Computed values

r2SCAN+rVV10 gives an α-phase In₂Se₃ monolayer (at +1% biaxial strain, in a form with sixfold metals and the middle anion moved towards a lower metal, on the polar form's lattice) (remark: not checked against measurements) an energy relative to the polar phase of 35.25 meV per 5-atom cell. r2SCAN meta-GGA predicts that single-layer Ga₂S₃ with an α-In₂Se₃-type structure (at -1% biaxial strain, in a form with sixfold metals and the middle anion moved along a lattice vector, on the polar form's lattice) (remark: not checked against measurements) has an energy relative to the polar phase of 94.99 meV per 5-atom cell. r2SCAN meta-GGA predicts that single-layer Ga₂Se₃ with an α-In₂Se₃-type structure (in a form with sixfold metals and the middle anion moved towards a lower metal, on its own relaxed lattice) (remark: not checked against measurements) has an energy relative to the polar phase of 0.54 meV per 5-atom cell. DFT-LDA predicts that single-layer In₂S₃ with an α-In₂Se₃-type structure (in a form with sixfold metals and the middle anion moved along a lattice vector, on the polar form's lattice) (remark: not checked against measurements) has an energy relative to the polar phase of -49.12 meV per 5-atom cell.